{"compound": "BaSc2Te4", "space_group": "Cccm", "method": "DFT (PBEsol)", "calculated E_g [eV]": 1.43}
{"compound": "ScSnTe", "space_group": "P4/nmm, no. 129", "system": "(001) in-plane biaxial strain of +1%", "method": "DFT (PBEsol)", "lattice parameter along the a axis [Å]": 4.092, "lattice constant c [Å]": 8.785, "ρ [g/cm^3]": 6.575, "mean nearest-neighbour distance [Å]": 2.976, "shortest center-to-vertex distance in the Te coordination polyhedron [Å]": 3.017, "largest Te–ligand distance in the first coordination shell [Å]": 3.053}
{"compound": "SiGe3", "space_group": "R3m, no. 160", "system": "(0001) in-plane biaxial strain of -1.5%", "method": "hybrid DFT (HSE06)", "calculated E_g [eV]": 0.94}
{"compound": "CaPtBr6", "space_group": "R-3", "method": "hybrid DFT (HSE06)", "volume per atom [Å³ per atom]": 29.7}
{"compound": "Mg3Ir2Ag", "space_group": "P4/mmm, no. 123", "method": "DFT (PBEsol)", "volume per atom [Å³ per atom]": 15.5}
{"compound": "V5Pd", "space_group": "Cmmm", "method": "DFT (LDA)", "DOS within ~0.2 eV of E_F [states/eV per atom]": 0.858}
{"compound": "InB5P6", "space_group": "R3, no. 146", "method": "DFT (r2SCAN)", "average electron effective mass [mₑ]": 0.33}
{"compound": "AgCuSn", "space_group": "I4mm, no. 107", "method": "DFT (r2SCAN)", "formation energy from the elements [eV/atom]": 0.16}